Calculations on atomic P on Mo(110) with rev-vdW-DF2 yield a nearest-neighbour P_ads–Mo_surf distance of 2.38 Å.